Calculated properties

When Th₆GdPb₄LiCl₃₆ in P3̄ is calculated with r²SCAN+rVV10, the ΔH_f is -2.22 eV per atom.
We ran r²SCAN+rVV10 on InSiSe₃ in P3̄1m and found that its ΔH_f is -0.61 eV per atom.
When Sn₂CaAs₂ in R3̄m is calculated with r2SCAN, the ΔH_f is -0.61 eV per atom.
When (As4S5)(S8)3 in P1 is calculated with r²SCAN+rVV10, the ΔH_f is -0.03 eV per atom.
We ran r2SCAN on HfSi₂N₄ in R3̄m and found that its ΔH_f is -1.26 eV per atom.
When Ge₂O₆Te in P31m is calculated with r2SCAN, the ΔH_f is -1.46 eV per atom.
When Fe₈CuBa₇As₁₆O₄₄ in Amm2 is calculated with r²SCAN+U, the ΔH_f is -1.89 eV per atom.
We ran r2SCAN on Hf₁₆Y₁₁N₂₈ in R3̄m and found that its ΔH_f is -1.95 eV per atom.
When Sn₇Mg₂Te₁₀ in P3̄m1 is calculated with r2SCAN, the ΔH_f is -0.40 eV per atom.
When Mg₃Lu₂O₆ in R3m is calculated with r2SCAN, the ΔH_f is -3.20 eV per atom.
When Ba9Nb10O30 in P-1 is calculated with r2SCAN, the ΔH_f is -3.12 eV per atom.
We ran r²SCAN+rVV10 on InScBa₂Se₅ in Cmc2₁ and found that its ΔH_f is -1.85 eV per atom.
We ran HSE06 on InLiO₂ in I4₁/amd and found that its ΔH_f is -1.77 eV per atom.
We ran r2SCAN on AlFeN₂ in I4̄2d and found that its ΔH_f is -0.83 eV per atom.
We ran r²SCAN+rVV10 on Na₆CaS₄O₁₆ in C2 and found that its ΔH_f is -2.09 eV per atom.
We ran r2SCAN on Ag2Nb3Se6 in Pbcn and found that its ΔH_f is -0.79 eV per atom.